Relaxed structures from a DFT study of the reaction Sn (adatom) + Si (top layer) → Sn (top layer) + Si (adatom) (an adatom's exchange into the top layer) on clean Si0.75Ge0.25(001)-2×1, strained to the lattice of Si (−1.0%)

They can include metastable forms and reference structures, such as a clean host or a free molecule. Learned potentials proposed many of the starting structures, and made any amorphous part.

A slab (Ge27H32Si85Sn), relaxed in r2SCAN+rVV10 with the first 64 atoms held:
145
Lattice="15.3748 0 0 0 15.3748 0 0 0 25" pbc="T T F"
H 1.922 0.796 6.033
H 5.766 0.796 6.033
H 9.609 0.796 6.033
H 13.453 0.758 6
H 1.922 3.047 6.033
H 5.766 3.047 6.033
H 9.609 3.047 6.033
H 13.453 3.085 6
H 1.922 4.64 6.033
H 5.766 4.64 6.033
H 9.609 4.602 6
H 13.453 4.602 6
H 1.922 6.891 6.033
H 5.766 6.891 6.033
H 9.609 6.929 6
H 13.453 6.929 6
H 1.922 8.446 6
H 5.766 8.483 6.033
H 9.609 8.483 6.033
H 13.453 8.483 6.033
H 5.766 10.735 6.033
H 9.609 10.735 6.033
H 13.453 10.735 6.033
H 1.922 10.773 6
H 1.922 12.327 6.033
H 5.766 12.327 6.033
H 9.609 12.327 6.033
H 13.453 12.327 6.033
H 1.922 14.579 6.033
H 5.766 14.579 6.033
H 9.609 14.579 6.033
H 13.453 14.579 6.033
Si 1.922 1.922 7.009
Si 5.766 1.922 7.009
Si 9.609 1.922 7.009
Ge 13.453 1.922 7.009
Si 1.922 5.766 7.009
Si 5.766 5.766 7.009
Ge 9.609 5.766 7.009
Ge 13.453 5.766 7.009
Ge 1.922 9.609 7.009
Si 5.766 9.609 7.009
Si 9.609 9.609 7.009
Si 13.453 9.609 7.009
Si 1.922 13.453 7.009
Si 5.766 13.453 7.009
Si 9.609 13.453 7.009
Si 13.453 13.453 7.009
Si 0 1.922 8.391
Ge 3.844 1.922 8.391
Si 7.687 1.922 8.391
Si 11.531 1.922 8.391
Ge 0 5.766 8.391
Si 3.844 5.766 8.391
Si 7.687 5.766 8.391
Si 11.531 5.766 8.391
Si 0 9.609 8.391
Si 3.844 9.609 8.391
Si 7.687 9.609 8.391
Si 11.531 9.609 8.391
Ge 0 13.453 8.391
Ge 3.844 13.453 8.391
Si 7.687 13.453 8.391
Si 11.531 13.453 8.391
Si 7.607 3.845 9.733
Si 11.549 3.836 9.725
Si 7.65 11.529 9.74
Si 11.542 11.526 9.747
Si 7.67 0.001 9.76
Ge 11.583 0 9.795
Si 15.358 0.029 9.779
Si 15.33 3.816 9.77
Si 3.853 3.864 9.766
Si 0.028 7.715 9.763
Si 3.902 7.694 9.75
Ge 7.676 7.687 9.793
Ge 11.571 7.693 9.773
Si 3.829 11.507 9.778
Si 15.353 11.504 9.776
Ge 3.894 0.001 9.852
Si 1.902 3.846 11.048
Ge 9.573 3.84 11.043
Si 1.971 7.731 11.048
Si 9.589 11.52 11.021
Si 1.896 0.024 11.109
Si 9.641 7.684 11.118
Si 1.895 11.518 11.095
Si 9.595 15.373 11.078
Si 13.414 3.785 11.167
Si 5.737 3.851 11.188
Si 5.764 7.703 11.22
Ge 13.518 7.741 11.24
Ge 13.441 11.51 11.25
Ge 5.745 11.55 11.232
Si 5.836 15.35 11.262
Si 13.506 15.37 11.251
Si 1.997 5.782 12.333
Si 9.586 1.907 12.423
Si 1.891 1.963 12.43
Si 9.636 5.762 12.434
Si 9.628 9.628 12.402
Si 9.584 13.43 12.36
Si 1.913 13.468 12.411
Si 1.894 9.604 12.454
Si 13.39 1.914 12.623
Ge 13.437 5.712 12.588
Ge 5.767 5.77 12.638
Ge 5.741 1.935 12.65
Ge 5.768 9.59 12.715
Si 5.779 13.47 12.696
Si 13.498 13.465 12.651
Si 13.495 9.611 12.756
Si 0.147 5.763 13.74
Si 11.412 1.821 13.917
Si 11.46 5.848 13.949
Si 3.745 5.935 13.924
Si 11.448 9.489 13.944
Si 7.811 13.33 13.928
Ge 11.449 13.542 13.919
Si 3.737 13.579 13.919
Si 3.709 1.82 13.95
Ge 0.003 1.989 13.984
Ge 7.767 2.05 14.038
Ge 7.805 5.686 14.02
Si 3.71 9.44 13.974
Si 0.136 9.601 14.028
Si 7.843 9.739 13.965
Si 0.096 13.307 13.953
Si 2.951 3.893 14.628
Si 10.601 3.845 14.731
Si 8.749 7.734 14.711
Ge 2.868 11.514 14.742
Si 10.533 11.493 14.696
Si 0.971 15.316 14.725
Si 8.695 15.356 14.673
Si 0.844 7.606 15.141
Si 0.692 3.955 15.23
Si 10.912 0.017 15.406
Si 10.985 7.674 15.402
Si 0.58 11.496 15.416
Si 8.314 11.547 15.434
Si 3.239 7.654 15.467
Ge 3.262 15.371 15.536
Ge 8.335 3.866 15.683
Sn 14.59 5.926 16.377

A slab (Ge27H32Si85Sn), relaxed in r2SCAN+rVV10 with the first 64 atoms held:
145
Lattice="15.3748 0 0 0 15.3748 0 0 0 25" pbc="T T F"
H 1.922 0.796 6.033
H 5.766 0.796 6.033
H 9.609 0.796 6.033
H 13.453 0.758 6
H 1.922 3.047 6.033
H 5.766 3.047 6.033
H 9.609 3.047 6.033
H 13.453 3.085 6
H 1.922 4.64 6.033
H 5.766 4.64 6.033
H 9.609 4.602 6
H 13.453 4.602 6
H 1.922 6.891 6.033
H 5.766 6.891 6.033
H 9.609 6.929 6
H 13.453 6.929 6
H 1.922 8.446 6
H 5.766 8.483 6.033
H 9.609 8.483 6.033
H 13.453 8.483 6.033
H 5.766 10.735 6.033
H 9.609 10.735 6.033
H 13.453 10.735 6.033
H 1.922 10.773 6
H 1.922 12.327 6.033
H 5.766 12.327 6.033
H 9.609 12.327 6.033
H 13.453 12.327 6.033
H 1.922 14.579 6.033
H 5.766 14.579 6.033
H 9.609 14.579 6.033
H 13.453 14.579 6.033
Si 1.922 1.922 7.009
Si 5.766 1.922 7.009
Si 9.609 1.922 7.009
Ge 13.453 1.922 7.009
Si 1.922 5.766 7.009
Si 5.766 5.766 7.009
Ge 9.609 5.766 7.009
Ge 13.453 5.766 7.009
Ge 1.922 9.609 7.009
Si 5.766 9.609 7.009
Si 9.609 9.609 7.009
Si 13.453 9.609 7.009
Si 1.922 13.453 7.009
Si 5.766 13.453 7.009
Si 9.609 13.453 7.009
Si 13.453 13.453 7.009
Si 0 1.922 8.391
Ge 3.844 1.922 8.391
Si 7.687 1.922 8.391
Si 11.531 1.922 8.391
Ge 0 5.766 8.391
Si 3.844 5.766 8.391
Si 7.687 5.766 8.391
Si 11.531 5.766 8.391
Si 0 9.609 8.391
Si 3.844 9.609 8.391
Si 7.687 9.609 8.391
Si 11.531 9.609 8.391
Ge 0 13.453 8.391
Ge 3.844 13.453 8.391
Si 7.687 13.453 8.391
Si 11.531 13.453 8.391
Si 7.602 3.849 9.739
Si 11.559 3.844 9.738
Si 11.531 11.535 9.744
Ge 11.579 -0.001 9.789
Si 15.365 0.019 9.762
Si 15.33 3.824 9.764
Si 3.842 3.871 9.766
Si 0.017 7.711 9.773
Si 3.9 7.691 9.753
Ge 7.685 7.683 9.809
Ge 11.573 7.685 9.792
Si 3.842 11.508 9.763
Si 7.662 11.534 9.751
Si 15.347 11.505 9.765
Ge 3.9 15.368 9.836
Si 7.658 15.37 9.752
Si 1.891 3.845 11.048
Si 1.966 7.693 11.047
Si 1.905 0.009 11.08
Si 9.583 0 11.061
Ge 9.572 3.884 11.052
Si 1.904 11.528 11.055
Si 9.596 11.542 11.053
Si 13.438 3.836 11.18
Si 5.721 3.861 11.188
Si 5.758 7.685 11.229
Si 9.648 7.674 11.155
Ge 5.747 11.545 11.231
Ge 13.431 11.516 11.231
Si 13.514 15.362 11.219
Ge 13.52 7.691 11.283
Si 5.827 15.351 11.256
Si 1.899 1.93 12.387
Si 9.516 1.915 12.368
Si 1.913 5.765 12.381
Si 1.927 9.61 12.395
Si 9.637 9.641 12.415
Si 1.924 13.458 12.388
Si 9.602 13.475 12.399
Si 13.44 1.92 12.545
Si 9.662 5.763 12.504
Ge 5.697 1.936 12.629
Si 13.52 13.468 12.635
Ge 13.445 5.7 12.731
Ge 5.75 5.766 12.672
Ge 5.785 9.581 12.712
Si 13.467 9.617 12.721
Si 5.773 13.466 12.687
Si 11.409 1.938 13.711
Si 3.675 1.832 13.932
Ge 0.026 2.023 13.945
Si 3.698 5.867 13.941
Si 0.121 9.717 13.945
Si 0.117 13.322 13.929
Si 7.793 13.315 13.947
Ge 11.501 13.513 13.948
Si 3.738 13.593 13.912
Ge 7.725 2.091 13.991
Si 0.14 5.639 13.956
Ge 7.799 5.661 14.048
Si 3.717 9.457 13.956
Si 11.453 9.47 13.968
Si 7.855 9.726 13.97
Si 11.419 5.727 14.055
Si 8.567 0.01 14.63
Si 2.808 3.852 14.68
Si 0.997 7.68 14.679
Si 8.737 7.712 14.715
Ge 2.867 11.533 14.738
Si 10.547 11.472 14.72
Si 0.961 15.35 14.688
Si 10.85 0.108 15.19
Si 10.772 3.735 15.167
Si 10.95 7.65 15.396
Si 3.207 7.664 15.417
Si 0.567 11.527 15.434
Si 8.324 11.534 15.437
Ge 3.249 0.012 15.528
Si 0.597 3.854 15.456
Ge 8.329 3.819 15.685
Sn 12.384 1.997 16.364

A slab (Ge27H32Si85Sn), relaxed in r2SCAN+rVV10 with the first 64 atoms held:
145
Lattice="15.3748 0 0 0 15.3748 0 0 0 25" pbc="T T F"
H 1.922 0.796 6.033
H 5.766 0.796 6.033
H 9.609 0.796 6.033
H 13.453 0.758 6
H 1.922 3.047 6.033
H 5.766 3.047 6.033
H 9.609 3.047 6.033
H 13.453 3.085 6
H 1.922 4.64 6.033
H 5.766 4.64 6.033
H 9.609 4.602 6
H 13.453 4.602 6
H 1.922 6.891 6.033
H 5.766 6.891 6.033
H 9.609 6.929 6
H 13.453 6.929 6
H 1.922 8.446 6
H 5.766 8.483 6.033
H 9.609 8.483 6.033
H 13.453 8.483 6.033
H 5.766 10.735 6.033
H 9.609 10.735 6.033
H 13.453 10.735 6.033
H 1.922 10.773 6
H 1.922 12.327 6.033
H 5.766 12.327 6.033
H 9.609 12.327 6.033
H 13.453 12.327 6.033
H 1.922 14.579 6.033
H 5.766 14.579 6.033
H 9.609 14.579 6.033
H 13.453 14.579 6.033
Si 1.922 1.922 7.009
Si 5.766 1.922 7.009
Si 9.609 1.922 7.009
Ge 13.453 1.922 7.009
Si 1.922 5.766 7.009
Si 5.766 5.766 7.009
Ge 9.609 5.766 7.009
Ge 13.453 5.766 7.009
Ge 1.922 9.609 7.009
Si 5.766 9.609 7.009
Si 9.609 9.609 7.009
Si 13.453 9.609 7.009
Si 1.922 13.453 7.009
Si 5.766 13.453 7.009
Si 9.609 13.453 7.009
Si 13.453 13.453 7.009
Si 0 1.922 8.391
Ge 3.844 1.922 8.391
Si 7.687 1.922 8.391
Si 11.531 1.922 8.391
Ge 0 5.766 8.391
Si 3.844 5.766 8.391
Si 7.687 5.766 8.391
Si 11.531 5.766 8.391
Si 0 9.609 8.391
Si 3.844 9.609 8.391
Si 7.687 9.609 8.391
Si 11.531 9.609 8.391
Ge 0 13.453 8.391
Ge 3.844 13.453 8.391
Si 7.687 13.453 8.391
Si 11.531 13.453 8.391
Si 3.821 11.499 9.743
Si 7.668 11.53 9.739
Si 11.536 11.527 9.739
Ge 3.885 0.007 9.823
Si 7.672 0.002 9.757
Ge 11.582 0 9.798
Si 15.357 0.028 9.768
Si 7.612 3.844 9.752
Si 11.543 3.84 9.756
Si 15.327 3.821 9.77
Si 3.852 3.864 9.78
Si 0.028 7.713 9.76
Si 3.9 7.69 9.751
Ge 7.681 7.69 9.809
Ge 11.57 7.694 9.799
Si 15.354 11.5 9.755
Si 1.967 7.693 11.045
Si 9.601 11.555 11.045
Si 1.901 0.014 11.077
Si 9.594 0.026 11.087
Si 1.891 3.837 11.053
Ge 9.563 3.812 11.104
Si 1.901 11.531 11.056
Si 5.81 0.013 11.214
Si 13.515 0.018 11.24
Si 5.739 3.826 11.213
Si 13.429 3.819 11.191
Si 5.758 7.676 11.231
Si 9.638 7.706 11.169
Ge 5.729 11.518 11.172
Ge 13.445 11.518 11.21
Ge 13.538 7.703 11.261
Si 1.908 1.925 12.402
Si 1.913 5.766 12.374
Si 1.922 9.609 12.391
Si 1.936 13.463 12.385
Si 9.664 13.473 12.378
Si 9.558 1.867 12.507
Si 9.622 5.767 12.476
Si 9.607 9.689 12.46
Si 5.709 13.464 12.539
Si 13.415 1.941 12.615
Si 13.553 13.463 12.598
Ge 5.76 1.913 12.698
Ge 5.734 5.749 12.668
Ge 13.474 5.716 12.695
Ge 5.748 9.584 12.695
Si 13.49 9.62 12.703
Si 7.728 13.409 13.69
Si 3.698 1.814 13.94
Si 11.446 1.889 13.912
Si 3.691 5.859 13.94
Si 0.131 13.338 13.915
Si 3.768 13.591 13.893
Ge 11.553 13.57 13.895
Ge 0.041 2.028 13.959
Si 0.15 5.651 13.958
Si 11.446 5.866 13.992
Si 3.702 9.452 13.954
Si 11.485 9.469 13.966
Si 0.129 9.73 13.951
Si 7.779 9.692 14.006
Ge 7.777 1.843 14.136
Ge 7.773 5.619 14.064
Si 10.712 11.522 14.626
Si 2.824 3.834 14.679
Si 10.566 3.861 14.711
Si 1.002 7.693 14.681
Si 8.709 7.678 14.749
Ge 2.891 11.542 14.727
Si 0.985 15.356 14.692
Si 8.414 11.65 15.189
Si 8.468 15.144 15.215
Si 3.213 7.659 15.42
Si 10.94 7.688 15.418
Si 0.589 11.549 15.427
Si 0.623 3.867 15.455
Ge 3.283 15.364 15.53
Ge 8.331 3.773 15.689
Sn 11.082 0.029 15.815
Si 7.076 13.427 16.023
